crystal; symmetry; functional; result
SrWN3; C2/m, no. 12; HSE; computed band gap 2.18 eV
YZr8; I4/mmm; r²SCAN; "bare conduction-electron plasma energy Ep 4.50 eV; unscreened plasma energy (minimum over polarisation directions) 4.28 eV; energy of the lowest-lying plasmon 7.94 eV; −ε1/ε2 at 633 nm 0.34; opaque-surface solar absorptance α_sol 36 %; daylight transmittance of a 10 nm film 26 %"
Fr2RbInI6; Fm-3m, no. 225; r²SCAN+rVV10; occupied I 5p band centre relative to the VBM -1.01 eV
C8H14ClNO; P21; r²SCAN+rVV10 shifted to the HSE06 gap; "index of refraction for b-polarized light (589 nm) 1.58; n at 589 nm along the indicatrix axis 51° from the crystallographic c axis 1.76; refractive index at 589 nm for light polarized at 35° to a 1.82"
K3Tl2PaSe6; C2/m, no. 12; r²SCAN+rVV10; "optical absorption per unit volume of a small spherical particle in water between 400 and 700 nm 13 μm²/μm³; optical absorption per unit volume of a small spherical particle in water between 700 and 1350 nm 6.2 μm²/μm³"
La6Sn2SbSe3; C2/m; r²SCAN+rVV10; "elastic stiffness C11 135 GPa; elastic stiffness C12 22.0 GPa; elastic stiffness C13 20.7 GPa; elastic stiffness C22 101 GPa; elastic stiffness C23 57.6 GPa; elastic stiffness C33 100 GPa"
Nb6W5Al; Immm, no. 71; r²SCAN; "mean Bader atomic volume of niobium 14.8 Å^3; mean Bader atomic volume of tungsten 19.9 Å^3; mean Bader atomic volume of aluminum 13.7 Å^3"
TlNpWO6; C2/m; r²SCAN; E_form -2.44 eV atom⁻¹
BaPd2Sn2; C2/m, no. 12; r²SCAN; "Fermi-level DOS projected onto Ba 5d orbitals (per eV per Ba atom) 0.56; Fermi-level DOS projected onto Pd 4d orbitals (per eV per Pd atom) 0.24; Fermi-level DOS projected onto Sn 5s orbitals (per eV per Sn atom) 0.057; Fermi-level DOS projected onto Sn 5p orbitals (per eV per Sn atom) 0.60"
Ba2CdP2; Cmc21, no. 36; r²SCAN+rVV10; "electron occupation of the 5p subshell per barium atom 6.0; occupied Ba 5p band centre relative to the VBM -13.00 eV; electron occupation of the 4d subshell per cadmium atom 10; occupied Cd 4d band centre relative to the VBM -8.51 eV; electron occupation of the 3p subshell per phosphorus atom 4.8; occupied P 3p band centre relative to the VBM -1.37 eV"
PtSiS; P213, no. 198; r²SCAN; "mean Bader atomic volume of platinum 21.5 Å^3; mean Bader atomic volume of silicon 9.1 Å^3; mean Bader atomic volume of sulfur 18.4 Å^3"
K3InF4; Pmn21, no. 31; r²SCAN; average volume per atom 19.5 Å³ per atom
La2Rh4Bi3Sb; P-4m2; r²SCAN; "electron occupation of the 5d subshell per lanthanum atom 2.1; centre of gravity of the occupied La 5d states with respect to the Fermi energy -2.28 eV; electron occupation of the 4f subshell per lanthanum atom 0.2; centre of gravity of the occupied La 4f states with respect to the Fermi energy -1.61 eV; electron occupation of the 4d subshell per rhodium atom 8.5; centre of gravity of the occupied Rh 4d states with respect to the Fermi energy -2.46 eV"
FrLuMnSe3; Cmcm, no. 63; r²SCAN+rVV10 shifted to the HSE06 gap; "photon energy hν at the 1 per micron onset of direct absorption 3.25 eV; computed absorption onset relative to the band gap 0.19 eV; photon energy hν at the 10 per micron onset of direct absorption 3.33 eV; α_direct at λ = 589 nm 0.00 per μm; ideal solar cell efficiency for a 0.5 μm thick absorber with direct absorption only 2.6 %"
CsPaAs2; R-3m, no. 166; r²SCAN+rVV10; "As-site Vzz 4.37 ×10²¹ V/m²; As quadrupolar asymmetry parameter ηQ 0.00; unsigned quadrupole coupling constant (QCC) of As 32.9 MHz; highest pure quadrupole resonance frequency of arsenic 16.4 MHz"
LaY2In; Imm2; r²SCAN; average volume per atom 31.4 Å³ per atom